Y₂HfP₃ (yttrium hafnium phosphide) (P-3m1, no. 164), neutral Y monovacancy, supercell of 24 atoms by PBEsol => near-Fermi-level density of states (DOS, window half-width ≈ 0.4 eV) 0.254 states/eV per atom
NbPt₂ intermetallic (Immm, no. 71), Ga on the Pt site, on 1 of 18 sublattice sites by PBEsol => near-Fermi-level density of states (DOS, window half-width ≈ 0.4 eV) 0.526 states/eV per atom
BaSr₃Pd₂Ag₆Ga₈ (Fmm2, no. 42) by r2SCAN => mass density 6.924 g/cc, ⟨dNN⟩ 2.763 Å, cell length a 9.040 Å, cell length b 9.054 Å, unit cell dimension c 21.31 Å, average nearest-neighbor distance around Ba (CN = 18) 3.576 Å
CsCuSe₄ (cesium copper selenide) (P2₁2₁2₁, no. 19), neutral Se monovacancy (next to 1 Cu and 1 Se), supercell of 48 atoms by HSE06 => theoretical widest band gap in the vicinity of the Fermi level 1.300 eV, theoretical energy separation between the highest filled and lowest empty states 1.300 eV
RuCo₂Ni₃Al₆ intermetallic (P2/m, no. 10), (100) slab, 12.1-Å-thick slab by PBEsol => γ_surf 2.2 J m⁻²
MoCoNi₂ intermetallic (Cmcm, no. 63), (001) slab, 8.3-Å-thick slab by PBEsol => near-Fermi-level density of states (DOS, window half-width ≈ 0.2 eV) 0.857 states/eV per atom
HfTiSnS6 (Cm), sheet, 2 layers by r2SCAN+D3(BJ) => ⟨dNN⟩ 2.469 Å, out-of-plane distance between the outermost atoms 8.903 Å, mean interlayer distance 5.888 Å
Pd₆ZnIn₅ intermetallic (C2/m, no. 12), (010) slab, 6.8-Å-thick slab by BEEF-vdW (remark: doubtful: the k-mesh, or the interpolation on it, may be too coarse) => near-Fermi-level density of states (DOS, window half-width ≈ 0.2 eV) 0.385 states/eV per atom
MnGaB (manganese gallium boride) (Cmmm, no. 65), (110) slab, 11.1-Å-thick slab by HISS => net magnetic moment μ 0.9 Bohr magnetons per atom
ZrPtSe₂Te₂ (P3m1, no. 156), I on the Se site (next to 3 Zr), on 1 of 8 sublattice sites by rVV10 => substitution energy 0.2 eV
Sc₄SnS₃ (scandium tin sulfide) (Cmmm, no. 65) by PET-MAD-S 1.6 (machine-learned potential) => volume per atom 20 Å3/atom
CaY₂Cu intermetallic (P4/mmm, no. 123), Au on the Cu site, on 1 of 8 sublattice sites by r2SCAN => near-Fermi-level density of states (DOS, window half-width ≈ 0.4 eV) 1.022 states/eV per atom
Cu₃SbTeSe₃ (Cm, no. 8) by PBEsol => volume per atom 23 Å3/atom
Hf₂Zn₃In intermetallic (Fmmm, no. 69), neutral Hf-on-In antisite, 36 atoms per supercell, pure elements as reference by HSE06 (remark: doubtful: it includes the strain energy of another functional's geometry) => energy of formation 1.6 eV
HfTa₄Si₃ (hafnium tantalum silicide) (I4/mcm, no. 140), (101) slab, 11.3-Å-thick slab by WC => electron work function 3.9 eV
CrRh intermetallic (P4/mmm, no. 123), Co on the Rh site, on 1 of 16 sublattice sites by HSE03 => near-Fermi-level density of states (DOS, window half-width ≈ 0.4 eV) 0.593 states/eV per atom